DFT results

With r²SCAN, we obtain for Sr2MgZn (space group Fm-3m) a lattice constant a of 8.083 Å. With r²SCAN, we obtain for Zn substituting for Ni (11-fold site) in CaNi6As4 (space group P-6m2) (1 in 18) a lattice constant a of 6.833 Å, a lattice constant c of 3.752 Å, a mean distance from the doped site to its 11 nearest neighbours of 2.671 Å and a change in volume per atom of 1.592 %. Calculations on YNi6Ge6 (space group P-31m, trigonal) with r²SCAN yield a lattice constant a of 5.124 Å and a lattice constant c of 7.814 Å. With r²SCAN, we obtain for substitutional Al on the Si site (11-fold site) in Ni2Si (space group P-62m, hexagonal) (sublattice concentration 1/9) a lattice constant a of 6.401 Å, a lattice constant c of 2.734 Å, a mean distance from the doped site to its 11 nearest neighbours of 2.487 Å and a change in volume per atom of 0.733 %. Calculations on Hf substituting for Zr (next to 12 Co and 4 Zr) in Zr3Co8In (space group P3m1) (11.1% Hf) with PBEsol yield a lattice constant a of 4.806 Å, a lattice constant c of 7.888 Å, a mean distance from the doped site to its 16 nearest neighbours of 2.851 Å and a change in volume per atom of -0.120 %. With r²SCAN, we obtain for substitutional Pb on the In site in In6Ga2PtO8 (space group Fm-3m, cubic) (sublattice concentration 1/12) a lattice constant a of 10.08 Å, a mean distance from the doped site to its 5 nearest neighbours of 2.434 Å and a change in volume per atom of 1.570 %. Calculations on substitutional Ge on the C site in LaPt2B2C (space group I4/mmm, tetragonal) (sublattice concentration 1/5) with r²SCAN yield a lattice constant a of 3.944 Å, a lattice constant c of 10.86 Å, a mean distance from the doped site to its 2 nearest neighbours of 2.065 Å and a change in volume per atom of 4.176 %. Calculations on substitutional Ag on the Cd site (next to 1 S and 3 Te) in Cd3STe2 (space group P3m1, trigonal) (8.33% Ag doping) with r²SCAN yield a lattice constant a of 4.431 Å, a lattice constant c of 11.07 Å, a mean distance from the doped site to its 4 nearest neighbours of 2.696 Å and a change in volume per atom of -1.242 %. With r²SCAN, we obtain for MgV2O4 (space group I4_1/amd, tetragonal) (remark: not the ground state) a lattice constant a of 5.932 Å and a lattice constant c of 8.393 Å. With HSE06, we obtain for BaAl2Ti2O8 (space group P-3, trigonal) a lattice constant a of 5.534 Å, a lattice constant c of 8.023 Å, a density of 3.238 g/cm³, a mean distance to the nearest neighbour of 1.831 Å and a shortest distance between two atoms of 1.734 Å. With r²SCAN, we obtain for Cd5Se3Te2 (space group Cm, monoclinic) a lattice constant a of 7.723 Å, a lattice constant b of 4.458 Å and a lattice constant c of 18.37 Å. With r²SCAN, we obtain for CuZnAs (space group F-43m, cubic) a lattice constant a of 5.760 Å. In experiments on CuZnAs (F-43m), a = 5.87 Å (C1). Calculations on Ga substituting for Co (site 2 of 2) in MnFe4Co2 (space group Fmm2) (25% Ga) with r²SCAN (remark: doubtful) yield a lattice constant a of 2.872 Å, a lattice constant b of 4.017 Å, a lattice constant c of 28.43 Å, a mean distance from the doped site to its 8 nearest neighbours of 2.507 Å and a change in volume per atom of 3.358 %. With r²SCAN, we obtain for substitutional Cd on the Al site (site 2 of 2) in Ga2Al3N5 (space group Imm2, orthorhombic) (sublattice concentration 1/15) a lattice constant a of 3.152 Å, a lattice constant b of 15.77 Å, a lattice constant c of 4.421 Å, a mean distance from the doped site to its 4 nearest neighbours of 2.162 Å and a change in volume per atom of 1.792 %. With r²SCAN, we obtain for substitutional Ti on the vanadium site in CaVB4 (space group P6/mmm, hexagonal) (sublattice concentration 1/4) a lattice constant a of 3.059 Å, a lattice constant c of 7.262 Å, a mean distance from the doped site to its 12 nearest neighbours of 2.350 Å and a change in volume per atom of 1.389 %. With r²SCAN, we obtain for Mn2Pd9Ag (space group P4/mmm) a lattice constant a of 3.927 Å and a lattice constant c of 11.72 Å.